First-principles data

formula & method & remark & result \\
\hline
B2 HoHg(110)/trigonal MgCl₂(0001) & r2SCAN+rVV10 with HSE06 band edges & this method failed a lab check: a barrier's change between two metals on one substrate; 4f levels left out & Schottky barrier height for electrons 0.97 eV; Schottky barrier height for holes 6.03 eV \\
SiGe(110) covered by PtTe₂ & r2SCAN with HSE06 band edges & this method failed its lab check & Schottky barrier height for electrons 0.81 eV; Schottky barrier height for holes 0.23 eV \\
ZnGa₂O₄(001) (spinel type) covered by Cr(110) & r2SCAN+rVV10 with HSE06 band edges & - & Schottky barrier height for electrons 0.57 eV \\
GaTe monolayer/RuAl(110) interface & r2SCAN+rVV10 with HSE06 band edges & this method failed a lab check: a barrier's change between two contacts, against spectra & Schottky barrier height for electrons 0.816 eV; Schottky barrier height for holes 1.307 eV \\